Calculations on Cs2Bi2NpS6 (C2/m) with r2SCAN+rVV10 yield a calculated least direct gap of 1.38 eV and a calculated band gap with spin-orbit coupling of 1.27 eV.

Calculations on alpha-plumbous fluoride (Pnma) with hybrid DFT (HSE06) yield a calculated least direct gap of 5.83 eV, a calculated band gap with spin-orbit coupling of 5.20 eV and a calculated least direct gap with spin-orbit coupling of 5.46 eV. In the lab, PbF2 (CaF2 type, Fm-3m) shows a band gap of 5.0 eV (approximate). In the lab, PbF2 (phase not stated) shows a band gap of 5.8 eV (300 K).

With hybrid DFT (HSE06), we obtain for Gd2Sc2BI5 (C2/m) a calculated least direct gap of 0.41 eV and a calculated band gap with spin-orbit coupling of 0.29 eV.

With hybrid DFT (HSE06), we obtain for Cs3TiBr6 (C2/c) a calculated least direct gap of 2.73 eV.

With DFT (r2SCAN), we obtain for KPaN2 (R-3m) a calculated least direct gap of 2.81 eV and a calculated band gap with spin-orbit coupling of 1.80 eV.

Calculations on C24H36N2O6 (P-1) with hybrid DFT (HSE06) yield a calculated least direct gap of 3.75 eV and a calculated band gap with spin-orbit coupling of 3.75 eV.

Calculations on KLi3Pa4S12 (Im-3) with DFT (r2SCAN) yield a calculated least direct gap of 2.02 eV and a calculated band gap with spin-orbit coupling of 1.73 eV.

With hybrid DFT (HSE06), we obtain for In2CrSbO8 (Cmmm) a calculated least direct gap of 1.97 eV and a calculated band gap with spin-orbit coupling of 1.64 eV.